Calculated properties

D022 NbAl3 in I4/mmm, Be substituting for Al (site 1 of 2), 16.7% Be by LDA -> density of states within about 0.4 eV of the Fermi level 0.321 states/eV per atom